Q: What does r2SCAN give for trigonal GaLaTeO6 (P312)?
A: The shear modulus is 60 GPa and the Young's modulus is 158 GPa.

Q: What does r2SCAN give for hexagonal InFeO3?
A: The largest atomic moment is 3.69 μB, the magnetisation is 0.00 T and the lead of parallel spins over the best other order is -272 meV per magnetic atom.

Q: What does r2SCANh give for monoclinic Cd3PI3 (Pm) (remark: without LO-TO splitting)?
A: The highest zone-center phonon frequency is 341 cm⁻¹.

Task: estimate the r2SCANh result for monoclinic Mg2Si2AsP3 (C2) (remark: without LO-TO splitting).
Answer: highest zone-center phonon frequency 483 cm⁻¹